Calculated properties

1. tetragonal AlTi in P4/mmm, tetragonal, self-supporting film (orientation (111), thickness 0.92 nm), indices of the four-atom cell, 4 atomic layers, 300 K, current along [1-10], by projection on atomic spheres: r²SCAN (remark: magnetic here, unlike the bulk, perhaps spuriously; functionals differ widely on its moments) share of the ballistic conductance (layer 3 from the top, Al/Ti) 26.2 %, share of the ballistic conductance (layer 4 from the top, Al/Ti) 23.7 %
2. tetragonal Al$_3$Ru$_2$ in I4/mmm, tetragonal, self-supporting film (orientation (001), thickness 0.71 nm), 5 atomic layers, both faces Al-terminated and cut 1.26 Å above the next Ru layer, 300 K, current along [010], by projection on atomic spheres: r²SCAN share of the ballistic conductance (layer 1 from the top, Al) 4.0 %, share of the ballistic conductance (layer 2 from the top, Ru) 45.0 %, share of the ballistic conductance (layer 3 from the top, Al) 2.1 %